Relaxed structures from a DFT study of interstitial Fe in Al7BN8 (Cm)

They can include metastable forms and reference structures, such as a clean host or a free molecule. Learned potentials proposed many of the starting structures, and made any amorphous part.

A periodic cell (Al42B6FeN48, charge -1, atomic moments summing to 1.1 μB), relaxed in r2SCAN with forces of up to 0.17 eV/Å left:
97
Lattice="9.7657 0 0.0055 4.8829 -9.1373 0.0027 -0.0177 0 -10.5579" pbc="T T T"
Al 4.906 -3.044 -10.554
Al 9.901 -9.113 -10.538
Al 5.018 -6.115 -10.542
Al 9.941 -3.046 -10.549
Al 7.376 -4.633 -9.77
Al 7.377 -1.462 -9.764
Al 2.565 -4.592 -9.681
N 10.49 -4.593 -9.718
Al 2.566 -1.5 -9.68
N 10.49 -1.498 -9.717
N 5.506 -7.649 -9.631
Al 7.395 -7.649 -9.637
N 10.389 -7.578 -9.628
Al 12.278 -7.579 -9.635
N 5.494 -4.552 -9.635
N 5.493 -1.537 -9.633
N 8.167 -5.056 -8.194
N 8.169 -1.042 -8.187
Al 9.933 -4.655 -7.951
Fe 7.997 -3.05 -7.966
Al 4.956 -7.609 -7.856
Al 9.839 -7.62 -7.853
Al 9.937 -1.434 -7.949
N 7.936 -7.856 -7.781
N 12.818 -7.376 -7.779
N 3.047 -4.655 -7.812
Al 4.972 -4.572 -7.828
Al 4.972 -1.519 -7.827
N 3.048 -1.438 -7.811
N 5.765 -9.118 -7.002
N 10.449 -9.136 -6.989
Al 12.292 -9.04 -7.024
Al 7.409 -6.19 -7.028
N 5.566 -6.092 -6.993
N 10.646 -6.107 -7
B 12.247 -6.087 -6.999
Al 2.468 -3.047 -6.986
N 10.349 -3.045 -7.029
B 2.484 -0.006 -7.004
N 5.58 -3.044 -6.846
B 7.103 -3.048 -6.449
N 12.762 -6.073 -5.391
N 2.997 -0.02 -5.396
Al 4.883 -6.092 -5.282
N 8.004 -6.091 -5.274
Al 9.886 -6.085 -5.277
Al 9.689 -3.045 -5.285
Al 0.12 -0.005 -5.282
Al 4.884 0 -5.281
N 8.004 0 -5.272
N 3.052 -3.046 -5.231
Al 4.897 -3.046 -5.138
N 7.776 -3.045 -5.075
N 5.502 -7.597 -4.376
Al 7.382 -7.606 -4.396
N 10.385 -7.63 -4.374
Al 12.264 -7.624 -4.392
Al 2.462 -4.547 -4.361
N 10.353 -4.544 -4.37
Al 2.461 -1.544 -4.361
N 10.352 -1.546 -4.369
Al 7.335 -4.665 -4.282
N 5.458 -4.614 -4.319
N 5.458 -1.478 -4.317
Al 7.335 -1.426 -4.281
N 12.808 -7.717 -2.566
Al 4.955 -7.624 -2.6
Al 9.839 -7.604 -2.597
N 7.926 -7.514 -2.57
Al 9.84 -4.587 -2.584
Al 9.841 -1.503 -2.583
N 7.925 -4.736 -2.497
Al 4.941 -4.57 -2.55
N 3.033 -4.44 -2.523
N 3.031 -1.653 -2.523
Al 4.94 -1.52 -2.549
N 7.926 -1.357 -2.496
N 10.601 -3.045 -1.765
N 5.554 -9.126 -1.733
Al 7.391 -9.133 -1.709
N 10.591 -9.122 -1.742
B 12.246 -9.102 -1.734
N 5.708 -6.105 -1.746
B 7.364 -6.13 -1.738
N 10.437 -6.101 -1.732
Al 12.274 -6.097 -1.707
B 2.467 -3.047 -1.734
N 5.566 -3.045 -1.718
Al 7.41 -3.046 -1.732
N 12.758 -9.078 -0.228
N 7.875 -6.155 -0.234
N 3.049 -3.046 -0.159
N 8.059 -9.125 0.004
Al 9.781 -6.083 -0.002
N 12.942 -6.104 0.006
N 8.07 -3.046 -0.006
Al 0.015 -0.008 -0.007

A periodic cell (Al42B6FeN48, charge -1, atomic moments summing to 2.6 μB), relaxed in r2SCAN with forces of up to 0.15 eV/Å left:
97
Lattice="9.7657 0 0.0055 4.8829 -9.1373 0.0027 -0.0177 0 -10.5579" pbc="T T T"
Al 9.92 -9.122 -10.541
Al 5.028 -6.117 -10.527
N 12.927 -6.116 -10.542
Al 7.4 -1.48 -9.802
N 10.528 -1.517 -9.761
Al 2.553 -4.606 -9.683
Al 7.402 -4.581 -9.717
N 10.462 -4.604 -9.713
Al 2.592 -1.517 -9.712
N 5.5 -7.665 -9.624
Al 7.39 -7.665 -9.64
N 10.401 -7.586 -9.634
Al 12.29 -7.605 -9.619
N 5.512 -4.555 -9.619
N 5.511 -1.55 -9.63
N 8.29 -0.984 -8.28
N 8.118 -4.859 -8.047
Al 10.062 -1.379 -7.989
Al 9.859 -7.637 -7.859
Al 9.953 -4.673 -7.939
N 7.949 -7.816 -7.794
Al 4.917 -7.621 -7.849
N 12.788 -7.418 -7.755
N 3.029 -4.671 -7.822
Al 4.953 -4.587 -7.826
Fe 8.112 -2.891 -7.788
Al 4.942 -1.529 -7.832
N 3.018 -1.432 -7.828
N 10.341 -3.034 -7.059
N 5.787 -9.087 -6.989
B 7.369 -9.107 -6.987
Al 7.398 -6.171 -7.02
N 5.552 -6.105 -6.996
N 10.63 -6.123 -6.998
B 12.237 -6.129 -6.993
Al 2.473 -3.057 -6.994
Al 7.392 -0.075 -6.994
N 5.538 -0.011 -7.004
N 5.508 -3.061 -6.855
B 6.945 -2.652 -6.372
N 12.753 -6.077 -5.391
N 2.998 -0.017 -5.396
Al 5.013 -9.131 -5.269
N 12.918 -9.117 -5.252
Al 4.876 -6.102 -5.282
N 7.997 -6.111 -5.27
Al 9.872 -6.1 -5.277
Al 9.698 -3.045 -5.283
Al 4.882 -0.011 -5.286
N 3.027 -3.054 -5.235
Al 4.867 -3.064 -5.134
N 7.786 -3.093 -5.107
N 5.512 -7.592 -4.362
Al 7.384 -7.608 -4.38
N 10.382 -7.642 -4.375
Al 12.264 -7.628 -4.397
Al 2.452 -4.559 -4.363
N 10.346 -4.555 -4.379
Al 2.461 -1.546 -4.362
N 10.358 -1.546 -4.378
Al 7.326 -4.682 -4.297
N 5.447 -4.623 -4.318
N 5.436 -1.492 -4.318
Al 7.329 -1.442 -4.348
N 12.808 -7.718 -2.57
Al 4.956 -7.626 -2.592
Al 9.841 -7.615 -2.598
Al 9.834 -4.6 -2.593
Al 9.832 -1.505 -2.595
N 7.93 -7.516 -2.549
N 7.92 -4.753 -2.504
Al 4.941 -4.58 -2.547
N 3.032 -4.452 -2.526
N 3.031 -1.661 -2.524
Al 4.941 -1.529 -2.55
N 7.917 -1.367 -2.535
B 12.246 -9.111 -1.758
B 2.471 -3.062 -1.75
Al 7.407 -3.053 -1.763
N 10.604 -3.057 -1.784
N 5.551 -9.133 -1.734
N 10.592 -9.131 -1.749
N 5.715 -6.108 -1.73
B 7.363 -6.12 -1.719
N 10.44 -6.109 -1.737
Al 12.279 -6.109 -1.703
N 5.565 -3.054 -1.723
Al 2.505 -0.005 -1.711
N 12.754 -9.088 -0.255
N 7.882 -6.138 -0.181
N 3.059 -3.071 -0.167
N 8.077 -3.049 -0.051
N 8.075 -9.13 -0.001
Al 9.789 -6.104 -0.016
Al 4.939 -3.063 0.003
Al 9.961 -3.055 -0.021
Al 9.77 -0.021 0

A periodic cell (Al42B6FeN48, charge +3, atomic moments summing to 1 μB), relaxed in r2SCAN with forces of up to 0.24 eV/Å left:
97
Lattice="9.7657 0 0.0055 4.8829 -9.1373 0.0027 -0.0177 0 -10.5579" pbc="T T T"
Al 4.97 -6.121 -10.545
N 12.859 -6.12 -10.543
N 3.09 -0.001 -10.546
Al 9.709 -0.008 -10.546
N 8.064 -3.025 -10.447
Al 2.586 -1.597 -9.839
Al 2.494 -4.632 -9.671
Al 7.302 -4.59 -9.685
N 5.385 -1.563 -9.68
Al 7.223 -1.495 -9.712
N 5.468 -7.663 -9.621
Al 7.34 -7.658 -9.634
N 10.327 -7.578 -9.623
Al 12.218 -7.595 -9.644
N 5.445 -4.556 -9.642
N 10.324 -4.529 -9.6
N 10.362 -1.54 -9.607
Fe 9.058 -2.872 -8.63
N 2.961 -1.793 -8.029
Al 4.908 -7.568 -7.866
Al 4.914 -4.611 -7.866
Al 4.854 -1.593 -7.892
Al 9.833 -7.693 -7.843
N 12.783 -7.565 -7.796
N 2.993 -4.855 -7.816
Al 9.96 -4.763 -7.777
N 7.977 -4.41 -7.842
N 7.764 -1.766 -7.842
Al 1.11 -1.379 -7.809
N 7.917 -7.676 -7.729
N 10.377 -3.049 -7.072
N 10.611 -6.222 -6.96
B 12.241 -6.206 -6.976
N 5.547 -6.076 -6.999
Al 7.375 -5.999 -6.953
Al 2.544 -3.271 -6.996
N 5.637 -3.086 -7.007
N 5.497 -0.094 -7.025
Al 7.361 -0.062 -6.997
N 5.811 -8.953 -6.917
B 7.214 -3.009 -6.921
B 7.275 -8.62 -6.704
N 7.874 -9.037 -5.379
N 12.753 -6.124 -5.409
N 7.814 -3.036 -5.417
Al 9.78 -9.135 -5.272
Al 4.879 -6.09 -5.266
N 3.097 -3.054 -5.286
Al 9.71 -3.024 -5.304
N 7.986 -0.02 -5.274
Al 4.959 -9.11 -5.225
N 8.001 -6.057 -5.237
Al 9.874 -6.125 -5.224
Al 4.977 -3.056 -5.241
Al 12.252 -7.657 -4.362
Al 2.482 -4.562 -4.388
N 5.484 -4.593 -4.355
N 10.36 -4.537 -4.419
Al 2.48 -1.544 -4.4
N 5.46 -1.504 -4.362
Al 7.336 -1.493 -4.359
N 10.369 -1.533 -4.414
N 5.482 -7.582 -4.33
N 10.376 -7.65 -4.338
Al 7.356 -7.514 -4.289
Al 7.35 -4.575 -4.343
Al 4.932 -7.634 -2.559
Al 9.836 -7.605 -2.565
Al 4.957 -4.573 -2.585
Al 9.82 -4.6 -2.638
N 3.037 -4.464 -2.571
N 3.032 -1.653 -2.56
Al 4.948 -1.537 -2.582
Al 9.826 -1.497 -2.635
N 12.785 -7.762 -2.516
N 7.915 -7.472 -2.488
N 7.915 -4.687 -2.498
N 7.914 -1.405 -2.522
N 10.602 -3.054 -1.869
B 2.475 -3.092 -1.835
B 12.2 -9.125 -1.733
N 5.695 -6.102 -1.727
B 7.318 -6.109 -1.708
N 10.413 -6.072 -1.712
Al 12.255 -6.101 -1.719
N 5.56 -3.055 -1.718
Al 7.397 -3.039 -1.701
N 0.64 -0.025 -1.705
Al 2.482 0 -1.728
N 5.693 -0.001 -1.739
N 2.946 -3.129 -0.25
Al 10.038 -3.05 -0.163
N 7.844 -6.105 -0.107
N 7.834 -0.002 -0.121
Al 9.863 -9.118 -0.001
Al 9.73 -6.091 -0.009
Al 4.852 -3.086 -0.044

A periodic cell (Al42B6FeN48, charge +3, atomic moments summing to 2.8 μB), relaxed in r2SCAN with forces of up to 0.43 eV/Å left:
97
Lattice="9.7657 0 0.0055 4.8829 -9.1373 0.0027 -0.0177 0 -10.5579" pbc="T T T"
Al 4.991 -6.138 -10.548
N 8.063 -3.028 -10.463
N 3.078 -0.016 -10.542
Al 9.705 -0.027 -10.542
Al 2.607 -1.621 -9.831
Al 12.222 -7.606 -9.651
Al 2.512 -4.664 -9.694
Al 7.33 -4.588 -9.698
N 10.391 -4.62 -9.657
N 5.366 -1.574 -9.69
Al 7.193 -1.498 -9.745
N 5.472 -7.684 -9.617
Al 7.342 -7.665 -9.633
N 10.33 -7.605 -9.628
N 5.466 -4.567 -9.646
N 10.333 -1.576 -9.566
Fe 8.981 -2.709 -8.498
N 2.984 -1.79 -8.021
Al 4.911 -7.568 -7.864
Al 10.002 -4.747 -7.85
Al 4.922 -4.612 -7.875
N 8.022 -4.397 -7.876
Al 4.869 -1.575 -7.89
Al 9.822 -7.673 -7.849
N 12.782 -7.549 -7.799
N 3.009 -4.856 -7.829
N 7.635 -1.67 -7.803
Al 1.166 -1.378 -7.786
N 7.911 -7.66 -7.729
N 10.42 -3.059 -7.069
N 10.612 -6.203 -6.975
B 12.243 -6.194 -6.986
N 5.556 -6.07 -7.001
Al 7.388 -5.975 -6.96
Al 2.573 -3.281 -6.995
N 5.617 -3.085 -6.997
N 5.46 -0.062 -7.012
Al 7.315 -0.002 -6.975
N 5.814 -8.95 -6.911
B 7.164 -2.948 -6.884
B 7.272 -8.601 -6.696
N 7.862 -9.029 -5.371
N 12.753 -6.115 -5.412
N 7.809 -3.018 -5.422
Al 9.762 -9.124 -5.266
Al 4.881 -6.086 -5.269
N 3.095 -3.051 -5.278
Al 9.717 -3.03 -5.31
N 7.98 -0.006 -5.271
Al 4.953 -9.107 -5.221
Al 9.877 -6.112 -5.238
N 8.002 -6.049 -5.242
Al 4.966 -3.052 -5.226
Al 12.252 -7.647 -4.359
Al 2.478 -4.56 -4.385
N 5.486 -4.59 -4.355
N 10.358 -4.533 -4.414
Al 2.473 -1.542 -4.395
N 5.456 -1.495 -4.364
Al 7.333 -1.477 -4.354
N 10.361 -1.536 -4.412
N 5.479 -7.579 -4.328
N 10.376 -7.64 -4.348
Al 7.352 -7.505 -4.288
Al 7.351 -4.571 -4.344
Al 4.931 -7.642 -2.556
Al 9.835 -7.613 -2.578
Al 4.959 -4.582 -2.584
Al 9.825 -4.607 -2.633
N 3.037 -4.472 -2.57
N 3.028 -1.658 -2.558
Al 4.944 -1.543 -2.583
Al 9.826 -1.513 -2.623
N 12.786 -7.771 -2.521
N 7.915 -7.481 -2.49
N 7.919 -4.694 -2.504
N 7.912 -1.408 -2.525
B 2.472 -3.103 -1.826
N 10.598 -3.063 -1.843
B 12.201 -9.133 -1.74
N 5.704 -6.111 -1.731
B 7.324 -6.117 -1.712
N 10.422 -6.091 -1.73
Al 12.262 -6.115 -1.723
N 5.561 -3.061 -1.725
Al 7.399 -3.047 -1.711
N 0.637 -0.035 -1.7
Al 2.477 -0.007 -1.726
N 5.69 -0.008 -1.745
N 2.957 -3.143 -0.251
N 7.855 -6.118 -0.113
Al 4.858 -3.104 -0.051
Al 10.019 -3.117 -0.126
N 7.833 -0.013 -0.128
Al 9.852 -9.128 -0.009
Al 9.75 -6.122 -0.026
N 12.907 -6.147 0.001

A periodic cell (Al42B6FeN48, charge -4), relaxed in r2SCAN with forces of up to 0.25 eV/Å left:
97
Lattice="9.7657 0 0.0055 4.8829 -9.1373 0.0027 -0.0177 0 -10.5579" pbc="T T T"
N 7.986 -9.093 -10.531
Al 9.844 -9.116 -10.533
Al 9.887 -3.033 -10.499
Al 9.742 0.001 -10.55
Al 7.303 -4.638 -9.792
Al 12.239 -7.575 -9.707
Al 2.566 -4.585 -9.736
N 5.424 -4.57 -9.689
N 10.5 -4.583 -9.732
Al 7.325 -1.524 -9.697
N 10.444 -1.476 -9.676
N 5.494 -7.628 -9.636
Al 7.386 -7.588 -9.621
N 10.351 -7.576 -9.647
Al 2.522 -1.467 -9.632
N 5.439 -1.533 -9.635
N 8.165 -5.231 -8.311
Fe 7.888 -3.23 -8.068
N 8.055 -1.194 -8.06
Al 9.857 -4.54 -7.968
Al 4.942 -7.609 -7.863
Al 9.799 -7.572 -7.867
N 12.798 -7.404 -7.874
N 3.073 -4.641 -7.883
Al 5.001 -4.558 -7.853
Al 9.841 -1.57 -7.909
N 7.897 -7.885 -7.763
Al 4.971 -1.5 -7.82
N 3.05 -1.431 -7.779
N 10.612 -6.06 -7.063
B 12.236 -6.064 -7.087
N 10.426 -9.096 -6.993
Al 12.275 -9.013 -7.011
Al 7.387 -6.189 -7.025
N 5.545 -6.092 -6.982
N 0.83 -0.023 -7.024
B 2.458 -0.043 -7.01
Al 2.533 -3.08 -6.943
N 10.474 -3.046 -6.932
N 5.57 -3.018 -6.843
B 7.129 -3.154 -6.481
N 12.731 -6.062 -5.61
N 2.989 -0.033 -5.384
Al 9.769 -9.111 -5.271
N 8.021 -6.085 -5.284
Al 9.923 -6.065 -5.299
Al 9.74 -3.052 -5.256
Al 0.103 -0.004 -5.285
N 12.873 -9.074 -5.247
Al 4.819 -6.082 -5.245
N 3.079 -3.085 -5.169
Al 4.911 -3.03 -5.129
N 7.8 -3.008 -5.11
N 5.509 -7.609 -4.392
Al 7.38 -7.602 -4.398
N 10.393 -7.608 -4.377
Al 12.317 -7.472 -4.304
Al 2.534 -4.681 -4.271
N 5.492 -4.586 -4.342
Al 7.355 -4.644 -4.301
N 10.375 -4.549 -4.346
Al 2.454 -1.563 -4.338
N 5.463 -1.457 -4.312
N 10.34 -1.531 -4.337
Al 7.342 -1.39 -4.275
Al 4.839 -7.556 -2.634
Al 9.863 -7.602 -2.595
N 7.937 -7.497 -2.581
Al 4.834 -4.632 -2.594
Al 9.868 -4.566 -2.566
Al 9.808 -1.475 -2.553
N 12.726 -7.947 -2.458
N 7.937 -4.728 -2.517
N 3.002 -1.563 -2.505
Al 4.906 -1.528 -2.545
N 7.902 -1.424 -2.482
N 2.965 -4.218 -2.411
Al 12.331 -6.094 -1.914
N 5.729 -6.103 -1.751
B 7.365 -6.123 -1.762
N 5.511 -9.073 -1.732
Al 7.353 -9.072 -1.703
N 10.451 -6.094 -1.738
N 5.526 -3.076 -1.745
Al 7.374 -3.081 -1.74
B 2.438 -2.962 -1.686
N 10.552 -2.988 -1.717
N 5.658 -0.022 -1.715
B 7.34 -0.043 -1.691
N 7.868 -6.137 -0.278
N 7.846 -0.012 -0.157
N 12.908 -6.112 -0.087
N 3.017 -2.972 -0.117
Al 4.99 -6.125 -0.026
Al 9.774 -6.056 -0.01
N 8.027 -3.06 -0.018
Al 4.884 -3.038 -0.02

A periodic cell (Al42B6FeN48, charge -4, atomic moments summing to 1.9 μB), relaxed in r2SCAN with forces of up to 0.28 eV/Å left:
97
Lattice="9.7657 0 0.0055 4.8829 -9.1373 0.0027 -0.0177 0 -10.5579" pbc="T T T"
N 7.989 -9.095 -10.522
Al 9.852 -9.118 -10.525
Al 9.887 -3.026 -10.545
Al 7.344 -4.634 -9.871
Al 2.565 -4.575 -9.757
N 10.5 -4.566 -9.759
Al 12.239 -7.568 -9.706
N 5.464 -4.553 -9.667
Al 7.348 -1.536 -9.704
N 10.421 -1.48 -9.676
N 5.497 -7.624 -9.641
Al 7.387 -7.589 -9.607
N 10.348 -7.569 -9.644
Al 2.512 -1.464 -9.632
N 5.461 -1.535 -9.624
N 8.207 -5.143 -8.346
Al 9.947 -4.581 -7.983
N 8.032 -1.307 -8.001
Al 4.955 -7.6 -7.864
Al 9.769 -7.573 -7.861
N 12.803 -7.435 -7.883
N 3.034 -4.644 -7.898
Fe 7.868 -3.277 -7.94
Al 9.866 -1.533 -7.899
N 7.875 -7.808 -7.75
Al 4.949 -4.566 -7.838
Al 4.958 -1.496 -7.814
N 3.034 -1.409 -7.787
N 10.617 -6.084 -7.06
B 12.234 -6.088 -7.089
B 7.341 -9.129 -7.004
N 10.421 -9.091 -6.999
Al 12.272 -9.037 -7.007
N 5.511 -6.094 -6.988
N 10.443 -3.05 -6.955
N 0.825 -0.006 -7.02
Al 7.36 -5.937 -6.948
Al 2.522 -3.067 -6.948
N 5.519 -3.024 -6.866
B 7.032 -3.487 -6.333
N 12.724 -6.066 -5.617
N 2.99 -0.033 -5.392
Al 4.984 -9.129 -5.278
Al 9.771 -9.11 -5.273
Al 9.941 -6.085 -5.284
N 12.876 -9.059 -5.249
Al 4.809 -6.08 -5.248
N 8.071 -6.139 -5.244
N 3.061 -3.083 -5.177
Al 9.744 -3.049 -5.239
Al 4.897 -3.034 -5.14
N 7.839 -2.97 -5.068
N 5.511 -7.601 -4.387
Al 7.384 -7.612 -4.397
N 10.415 -7.626 -4.366
Al 7.342 -4.648 -4.385
N 10.394 -4.553 -4.355
Al 12.328 -7.467 -4.294
Al 2.542 -4.685 -4.269
N 5.456 -4.588 -4.326
Al 2.458 -1.558 -4.344
N 5.456 -1.461 -4.319
N 10.352 -1.519 -4.344
Al 7.341 -1.376 -4.289
Al 4.845 -7.555 -2.63
Al 9.867 -7.607 -2.594
N 7.939 -7.512 -2.576
N 7.922 -4.742 -2.551
Al 4.837 -4.625 -2.584
Al 9.854 -4.573 -2.588
Al 9.806 -1.468 -2.568
N 3.009 -1.563 -2.509
Al 4.912 -1.527 -2.549
N 7.899 -1.407 -2.489
N 12.735 -7.943 -2.441
N 2.972 -4.216 -2.406
Al 12.334 -6.09 -1.921
B 7.367 -6.128 -1.786
Al 7.372 -3.083 -1.792
N 5.517 -9.075 -1.732
Al 7.358 -9.077 -1.698
N 5.728 -6.102 -1.747
N 10.453 -6.092 -1.744
N 5.527 -3.071 -1.741
B 2.444 -2.956 -1.701
N 10.554 -2.985 -1.743
N 5.662 -0.024 -1.708
B 7.344 -0.048 -1.69
N 7.877 -6.152 -0.289
N 12.918 -6.104 -0.086
N 8.027 -3.051 -0.07
N 3.021 -2.962 -0.116
N 7.855 -0.009 -0.137
Al 4.881 -9.124 -0.003
Al 5.004 -6.112 -0.018
Al 9.778 -6.059 -0.021
Al 4.893 -3.029 -0.015

A periodic cell (Al42B6FeN48, charge -3, atomic moments summing to 1.1 μB), relaxed in r2SCAN with forces of up to 0.24 eV/Å left:
97
Lattice="9.7657 0 0.0055 4.8829 -9.1373 0.0027 -0.0177 0 -10.5579" pbc="T T T"
N 7.995 -9.114 -10.54
Al 9.855 -9.127 -10.537
Al 9.896 -3.031 -10.544
Al 7.343 -4.64 -9.819
N 10.365 -7.583 -9.654
Al 12.254 -7.575 -9.717
Al 2.547 -4.584 -9.748
N 5.465 -4.56 -9.658
N 10.467 -4.582 -9.733
Al 7.341 -1.517 -9.724
N 10.443 -1.486 -9.688
N 5.497 -7.634 -9.636
Al 7.382 -7.628 -9.64
Al 2.526 -1.481 -9.645
N 5.454 -1.543 -9.63
N 8.109 -5.036 -8.21
N 8.089 -1.207 -8.071
Al 9.898 -4.583 -7.963
Fe 7.865 -3.143 -7.954
Al 4.94 -7.597 -7.865
Al 9.823 -7.608 -7.875
N 12.798 -7.415 -7.88
N 3.042 -4.644 -7.892
Al 9.903 -1.502 -7.914
N 7.913 -7.848 -7.783
Al 4.954 -4.579 -7.843
Al 4.955 -1.511 -7.823
N 3.035 -1.424 -7.784
N 10.602 -6.088 -7.067
B 12.233 -6.079 -7.089
N 5.727 -9.129 -7.015
N 10.436 -9.121 -6.998
Al 12.285 -9.024 -7.011
Al 7.384 -6.181 -7.017
N 5.542 -6.091 -6.977
Al 2.506 -3.077 -6.951
N 10.426 -3.046 -6.969
B 2.47 -0.018 -7.003
N 5.532 -3.035 -6.828
B 7.05 -3.1 -6.41
N 12.723 -6.066 -5.617
N 2.994 -0.024 -5.397
Al 4.985 -9.132 -5.276
Al 9.774 -9.118 -5.274
N 12.874 -9.08 -5.251
N 8.017 -6.085 -5.281
Al 9.916 -6.076 -5.296
Al 9.734 -3.051 -5.254
Al 4.811 -6.085 -5.234
N 3.049 -3.085 -5.182
Al 4.877 -3.04 -5.11
N 7.788 -3.015 -5.085
N 5.513 -7.607 -4.387
Al 7.381 -7.599 -4.391
N 10.392 -7.617 -4.381
N 10.369 -4.552 -4.36
N 10.338 -1.53 -4.352
Al 12.318 -7.476 -4.305
Al 2.527 -4.685 -4.276
Al 7.346 -4.657 -4.284
N 5.484 -4.589 -4.335
Al 2.448 -1.559 -4.346
N 5.453 -1.466 -4.313
Al 7.334 -1.384 -4.268
Al 4.842 -7.554 -2.63
Al 9.872 -7.611 -2.598
N 7.944 -7.498 -2.57
Al 4.835 -4.64 -2.588
Al 9.872 -4.571 -2.578
Al 9.807 -1.473 -2.567
N 12.728 -7.949 -2.46
N 7.943 -4.739 -2.506
N 3.004 -1.568 -2.515
Al 4.907 -1.536 -2.543
N 7.902 -1.427 -2.482
N 2.969 -4.22 -2.421
Al 12.344 -6.096 -1.925
B 7.373 -6.133 -1.751
N 10.464 -6.097 -1.751
Al 7.374 -3.085 -1.75
N 5.516 -9.077 -1.738
Al 7.356 -9.081 -1.711
N 5.742 -6.105 -1.735
N 5.528 -3.083 -1.739
B 2.444 -2.963 -1.706
N 10.557 -2.989 -1.74
N 5.664 -0.03 -1.717
B 7.34 -0.047 -1.7
N 7.892 -6.155 -0.242
N 7.854 -0.008 -0.162
N 12.917 -6.102 -0.086
N 3.016 -2.983 -0.12
Al 14.645 -9.135 -0.003
Al 5.003 -6.116 -0.013
Al 9.801 -6.079 -0.036
N 8.033 -3.061 -0.027
Al 4.887 -3.046 -0.015

A periodic cell (Al42B6FeN48, charge -3, atomic moments summing to 2.3 μB), relaxed in r2SCAN with forces of up to 0.23 eV/Å left:
97
Lattice="9.7657 0 0.0055 4.8829 -9.1373 0.0027 -0.0177 0 -10.5579" pbc="T T T"
Al 4.979 -6.12 -10.528
N 12.881 -6.129 -10.526
Al 9.904 -3.06 -10.55
Al 7.341 -1.479 -9.854
N 10.515 -1.525 -9.753
Al 7.355 -7.662 -9.677
Al 7.353 -4.562 -9.729
N 10.429 -4.607 -9.683
Al 2.577 -1.515 -9.728
N 5.454 -1.536 -9.671
N 5.466 -7.664 -9.636
N 10.38 -7.594 -9.64
Al 12.269 -7.633 -9.605
Al 2.519 -4.62 -9.645
N 5.467 -4.56 -9.635
N 8.245 -0.953 -8.345
N 8.032 -4.785 -8.027
Al 9.983 -1.494 -7.975
N 7.926 -7.798 -7.85
Al 4.882 -7.654 -7.856
Al 9.844 -7.621 -7.863
Al 9.867 -4.553 -7.907
Fe 7.883 -2.814 -7.941
N 3.037 -1.435 -7.862
N 3.036 -4.679 -7.8
Al 4.96 -4.593 -7.823
Al 4.959 -1.533 -7.839
N 12.755 -7.423 -7.747
B 7.355 -9.134 -7.052
N 5.751 -9.132 -7.035
N 10.399 -9.133 -7
Al 7.384 -6.174 -7.024
N 5.535 -6.132 -7.001
N 10.59 -6.079 -7.018
B 12.218 -6.108 -7.008
Al 2.521 -3.039 -6.956
N 10.441 -3.036 -6.957
Al 7.365 -0.178 -6.954
N 5.516 -3.069 -6.86
B 7.019 -2.598 -6.347
N 2.975 -0.02 -5.53
N 12.744 -6.063 -5.389
Al 4.874 -6.111 -5.282
N 7.99 -6.145 -5.267
Al 9.866 -6.091 -5.284
Al 0.155 -0.003 -5.283
Al 4.842 -0.011 -5.279
N 12.942 -9.091 -5.24
N 3.057 -3.025 -5.186
Al 9.728 -3.043 -5.248
Al 4.894 -3.058 -5.14
N 7.827 -3.11 -5.07
N 5.519 -7.597 -4.364
N 10.375 -7.631 -4.385
Al 12.257 -7.617 -4.401
N 10.379 -1.538 -4.353
Al 7.331 -1.442 -4.386
Al 7.409 -7.687 -4.342
Al 7.333 -4.701 -4.3
N 5.452 -4.629 -4.32
N 10.348 -4.567 -4.349
Al 2.453 -4.543 -4.35
Al 2.503 -1.47 -4.308
N 5.437 -1.491 -4.318
N 12.8 -7.717 -2.574
Al 4.956 -7.628 -2.595
Al 9.781 -7.634 -2.614
Al 4.92 -4.578 -2.551
Al 9.811 -4.609 -2.574
Al 4.884 -1.504 -2.564
Al 9.83 -1.511 -2.586
N 7.905 -1.352 -2.551
N 7.885 -7.378 -2.487
N 7.9 -4.721 -2.5
N 3.016 -4.498 -2.513
N 2.996 -1.79 -2.446
N 10.581 -9.125 -1.752
B 12.235 -9.107 -1.777
N 10.571 -3.082 -1.755
Al 7.382 -3.03 -1.793
Al 2.522 -0.004 -1.826
N 5.546 -9.135 -1.733
N 5.676 -6.092 -1.719
B 7.348 -6.085 -1.707
N 10.411 -6.128 -1.727
Al 12.251 -6.132 -1.695
B 2.451 -3.101 -1.715
N 5.539 -3.041 -1.737
N 12.738 -9.087 -0.28
N 7.857 -6.107 -0.157
N 8.034 -9.122 -0.054
N 3.026 -3.107 -0.137
N 8.045 -3.048 -0.083
Al 9.889 -9.11 -0.005
Al 9.766 -6.099 0.001
Al 4.898 -3.065 -0.012
Al 9.757 -0.039 0.005
